Simulation summary

diamond (C), Tc_C defect, charge +1, spin 1, about Td symmetry, nucleus: C with 4 C at 1.54 Å, 3.57 Å from the atom with the most spin, mean of 6 alike / HSE06 / isotropic ¹³C hyperfine coupling constant 0.13 MHz / axial component b of the carbon-13 hyperfine tensor (A∥ = a + 2b) 0.45 MHz / atomic spin population (Voronoi partitioning) 0.000 electrons
4H-SiC in P63mc, Pt on Si's site, 4H polytype, charge +1, spin 1/2, on the hexagonal site of Si, about Cs symmetry, nucleus: C with 3 Si at 1.86 to 1.87 Å and 1 Pt at 2.07 Å, 2.07 Å from the atom with the most spin / PBEsol on HSE06 geometries / isotropic ¹³C hyperfine coupling constant 28.1 MHz / axial component b of the carbon-13 hyperfine tensor (A∥ = a + 2b) 18.4 MHz / atomic spin population (Voronoi partitioning) 0.200 electrons